DFT results

LDA run on NaH3O2 [Pbca, no. 61], two-dimensional (2D) nanosheet, 2 layers thick finished: IP = 5.80 eV
HSE06+D3(BJ) run on NpSe3 [P21/m, no. 11], two-dimensional (2D) nanosheet, 1 ML finished: IP = 5.86 eV
mBEEF run on ZrTiS2Se2 [P2/m, no. 10], two-dimensional (2D) nanosheet, 2 layers thick finished: IP = 6.07 eV
LDA run on (11-20) MgPb3S4 surface [R-3m, no. 166], t_film = 10.1 Å finished: IP = 4.77 eV